DFT results

crystal	space group	case	functional	remark	specific surface energy [J/m^2]
MoCoAs2(10-10) slab	No. 194	slab thickness = 14.8 Å	OFR2	doubtful: it includes the strain energy of another functional's geometry	1.72
Mo2Ta2C3(001) slab	No. 12	slab thickness = 15.6 Å	HSE06	doubtful: it includes the strain energy of another functional's geometry	2.47
Sn6In5(110) slab	No. 12	slab thickness = 10.8 Å	HISS	doubtful: it includes the strain energy of another functional's geometry	0.37
Y6In2C	Fm-3m	(111) surface, 11.2 Å film	MACE-MPA-0 (machine-learned potential)	-	0.96
ZnNi8Si2(001) slab	No. 71	slab thickness = 15.8 Å	HSE06	doubtful: it includes the strain energy of another functional's geometry	2.35
Al4Fe3(100) slab	No. 139	slab thickness = 7.4 Å	HISS	doubtful: it includes the strain energy of another functional's geometry	1.60
MgZnO2	P4/nmm	(100) surface, 4.5 Å film	HSE06	-	2.12
Ir2USi2(100) slab	No. 129	slab thickness = 4.1 Å	MACE-MPA-0 (machine-learned potential)	not the ground state	1.61